Relaxed structures from a DFT study of perovskite BaTiO3 with 2 Er for Ti and 1 O vacancy in 8 formula units; lowest arrangement found, stress-free

They can include metastable forms, forms that only their symmetry keeps from distorting, and reference structures, such as a clean host or a free molecule. Many lattices were held, and may come from another functional. Learned potentials proposed many of the starting structures, and made any amorphous part.

A crystal, started in the perovskite structure (8 Ba, 2 Er, 23 O and 6 Ti atoms), relaxed in r2SCAN+rVV10 with the lattice free:
39
Lattice="8.1767 -0.0076 -0.0006 -0.0075 8.2274 -0.0044 -0.0006 -0.0044 8.1721" pbc="T T T"
O 2.025 6.199 0.078
O 6.178 5.918 0.214
Ti 1.868 6.174 1.94
O 6.114 -0.007 2.035
Er 2.039 2.1 2.035
O 4.308 2.317 1.973
O 7.962 2.285 1.973
O 0.009 6.183 2.048
Ti 6.015 6.37 2.04
Ti 6.118 1.844 2.123
O 2.066 4.296 2.09
O 4.212 6.142 2.052
O 2.081 8.123 2.08
O 6.133 2.073 3.933
O 6.186 5.928 3.87
Ba 0.022 4.064 4.133
Ba 4.026 4.09 4.131
Ba 0.028 8.198 4.149
O 2.095 2.077 4.215
O 2.032 6.199 4.161
Ba 3.975 8.215 4.168
Ti 2.022 6.065 6.012
O 2.036 0.072 6.138
O 6.17 0.11 6.074
Ti 1.924 1.947 6.124
O 0.072 2.048 6.113
O 4.152 2.041 6.125
O 6.171 3.933 6.085
O 2.037 4.191 6.125
Er 6.122 6.123 6.124
O 0.127 6.234 6.171
O 3.945 6.235 6.174
Ti 6.001 2.04 6.274
O 2.082 2.084 8.031
O 6.133 2.04 8.137
Ba 0.034 4.09 8.079
Ba 3.981 4.142 8.115
Ba 0.016 8.215 8.096
Ba 3.95 8.211 8.11

A crystal, started in the perovskite structure (8 Ba, 2 Er, 23 O and 6 Ti atoms), relaxed in LDA with the lattice free:
39
Lattice="8.0576 -0.009 -0.0005 -0.0089 8.1361 -0.0056 -0.0005 -0.0056 8.0574" pbc="T T T"
O 1.996 6.128 0.057
O 6.083 5.822 0.204
O 4.242 2.326 1.95
Ti 1.858 6.106 1.922
O 6.021 -0.008 2.008
Er 2.008 2.077 2.006
O 7.851 2.288 1.952
O -0.006 6.124 2.017
O 4.125 6.077 2.02
Ti 5.934 6.291 2.01
O 2.059 8.036 2.047
Ti 6.028 1.828 2.084
O 2.036 4.247 2.064
O 6.09 5.832 3.819
O 6.044 2.042 3.902
Ba 0.022 4.016 4.076
Ba 3.965 4.042 4.072
O 1.998 6.132 4.087
Ba 0.027 8.104 4.093
Ba 3.913 8.121 4.11
O 2.073 2.051 4.154
Ti 1.992 6.004 5.939
O 6.085 0.101 5.98
Ti 1.907 1.93 6.036
O 0.055 2.025 6.027
O 4.076 2.014 6.036
O 6.084 3.886 5.999
O 2.004 4.131 6.037
Er 6.03 6.049 6.036
O 2.004 0.059 6.051
O 0.121 6.18 6.092
O 3.885 6.181 6.092
Ti 5.926 2.012 6.167
O 2.062 2.058 7.919
O 6.047 2.005 8.036
Ba 0.034 4.042 7.965
Ba 3.923 4.093 7.998
Ba 0.018 8.12 7.978
Ba 3.89 8.12 7.992

A crystal, started in the perovskite structure (8 Ba, 2 Er, 23 O and 6 Ti atoms), relaxed in PBEsol with the lattice free:
39
Lattice="8.1445 -0.0082 -0.0106 -0.0082 8.2026 -0.0169 -0.0106 -0.0168 8.1501" pbc="T T T"
O 6.157 5.901 0.198
Er 2.027 2.094 2.047
O 4.29 2.334 1.987
O 7.929 2.297 1.984
O 2.056 4.284 1.99
O 4.182 6.124 2.023
O 0.006 6.175 2.03
Ti 5.987 6.344 2.039
O 2.08 8.099 1.983
O 6.084 -0.01 2.058
Ti 6.091 1.838 2.148
Ti 1.863 6.155 2.16
O 6.155 5.862 3.844
O 6.108 2.057 3.954
O 2.012 6.181 4.012
O 2.081 2.066 4.215
Ba 0.015 4.038 4.183
Ba 3.987 4.08 4.157
Ba 0.013 8.174 4.184
Ba 3.935 8.186 4.181
O 2.02 0.059 6.126
O 6.143 0.095 6.059
Ti 1.911 1.933 6.134
O 0.06 2.033 6.126
O 4.121 2.023 6.126
O 6.143 3.908 6.081
O 2.021 4.163 6.113
Er 6.089 6.089 6.105
O 0.115 6.212 6.062
O 3.922 6.212 6.057
Ti 2.005 6.037 6.219
Ti 5.972 2.019 6.279
O 2.078 2.066 8.024
O 6.1 2.012 8.136
Ba 0.024 4.064 8.111
Ba 3.966 4.106 8.126
O 2.013 6.165 8.071
Ba 0.016 8.159 8.108
Ba 3.925 8.172 8.099
